Simulation summary

Compound  Case  Functional  Remark  Result
F on O's site in amorphous In-Ga-Zn oxide (In:Ga:Zn = 3:1:1)  at an O site originally bonded to Ga at 1.86 Å, Zn at 2.06 Å, In at 2.34 Å, In at 2.48 Å  DFT-HSE06  a learned potential made the glass; not checked against measurements; one site in one model  (−1/+1) defect level below the bottom of the conduction band -1.20 eV
Cl on O's site in amorphous In-Ga-Zn oxide (In:Ga:Zn = 3:2:1)  at an O site originally bonded to Ga at 1.88 Å, Zn at 1.98 Å, In at 2.36 Å, In at 2.58 Å  DFT-HSE06  a learned potential made the glass; not checked against measurements; one site in one model; includes a lasting rearrangement of the glass  (−1/+1) defect level below the bottom of the conduction band -0.81 eV
interstitial oxygen in amorphous indium gallium zinc oxide (In:Ga:Zn = 1:3:6)  peroxide dumbbell when relaxed at charge 0, O–Ga 1.92 Å and O–Zn 2.23 Å at one end, O–Ga 1.92/1.94 Å at the other  DFT-r2SCAN  a learned potential made the glass; not checked against measurements, and a related check on crystals missed; the RPA puts such levels lower in energy; one site in one model  (−2/0) defect level below the bottom of the conduction band 1.10 eV
self-trapped holes (a peroxide at charge +2) in amorphous In-Ga-Zn oxide (In:Ga:Zn = 5:1:6)  on atoms within a few Å of an O site at the top of the valence band, originally bonded to Ga at 1.90 Å, Zn at 1.95 Å, Zn at 2.07 Å, In at 2.33 Å  HISS  a learned potential made the glass; not checked against measurements, and a related check on crystals missed; one site in one model  (0/+2) defect level below the bottom of the conduction band 1.73 eV; (0/+2) defect level above the top of the valence band 1.30 eV
interstitial O in amorphous In-Ga oxide (In:Ga = 1:1)  mean over sites  HISS  a learned potential made the glass; not checked against measurements, and a related check on crystals missed  (−2/0) defect level below the bottom of the conduction band 1.33 eV; (−2/0) defect level above the top of the valence band 2.30 eV
a-In-Zn-O (In:Zn = 2:1) containing an O_i defect  at a site where it rests at charge 0 as a peroxide ion, with O bonded to In at 2.21 Å, In at 2.27 Å, In at 2.27 Å, and O bonded to In at 2.09 Å, In at 2.36 Å, In at 2.64 Å  DFT-r2SCAN  a learned potential made the glass; not checked against measurements, and a related check on crystals missed; the RPA puts such levels lower in energy; one site in one model  (−2/0) defect level below the bottom of the conduction band 0.66 eV
interstitial oxygen in amorphous indium gallium zinc oxide (In:Ga:Zn = 1:1:2)  peroxide-type site, coordination in charge state 0: O_a (Ga 1.89 Å, Ga 1.97 Å), O_b (Zn 2.10 Å, In 2.14 Å)  HSE06 (relaxed in HSE06)  a learned potential made the glass; not checked against measurements, and a related check on crystals missed; one site in one model  (−1/0) defect level below the bottom of the conduction band 0.78 eV; acceptor ionization energy (−1/0) 1.86 eV
Cl_O in low-density a-InGaZnO4 (4.75 g/cm³)  O site, original bond lengths Ga–O 1.88 Å, In–O 2.10 and 2.22 Å, Zn–O 2.48 Å  HISS  a learned potential made the glass; not checked against measurements; one site in one model; may include the glass's own relaxation; includes a lasting rearrangement of the glass  (−1/+1) defect level below the bottom of the conduction band 0.18 eV
free-standing h-BN monolayer with an Co adatom  -  r2SCAN+rVV10 with spin–orbit coupling  the conduction band edge is a weakly bound state; such values missed their lab check  donor ionization energy (0/+1) 4.06 eV; (−1/0) defect level below the bottom of the conduction band 0.78 eV
V_O containing one H in a-In2O3  site average  HISS  a learned potential made the glass; not checked against measurements; only 7 of 21 sites gave a value; leaves out sites that trap nothing, so probably too deep for the whole film; some of its traps are shallow in r2SCAN, and may ionise in a larger cell  (−1/+1) defect level below the bottom of the conduction band -0.87 eV; thermodynamic transition level ε(+1/-1) measured downwards from the CBM, after any downhill hop in each charge state -1.04 eV
interstitial hydrogen in amorphous indium gallium zinc oxide (In:Ga:Zn = 1:3:2)  sample #3, 168 atoms  DD-PBE0  a learned potential made the glass; not checked against measurements  charge transition level ε(+1/-1) below the CBM using the lowest-energy site of each charge state (-1 state restricted to the hydride) -0.38 eV; (+1/-1) charge transition level below the conduction band minimum, between the most stable site of each charge state -0.07 eV
interstitial O in amorphous In-Zn oxide (In:Zn = 1:5)  at a site where it rests at charge 0 as a peroxide ion, with O bonded to Zn at 1.96 Å, Zn at 2.01 Å, Zn at 2.17 Å, and O bonded to Zn at 2.05 Å, In at 2.20 Å  HISS  a learned potential made the glass; not checked against measurements, and a related check on crystals missed; a single hole may be bound too weakly; one site in one model; a lower form of another sort isn't counted  (−1/0) defect level below the bottom of the conduction band 0.36 eV; (−2/−1) defect level below the bottom of the conduction band 1.55 eV; acceptor ionization energy (−1/0) 2.50 eV; (−2/−1) defect level above the top of the valence band 1.31 eV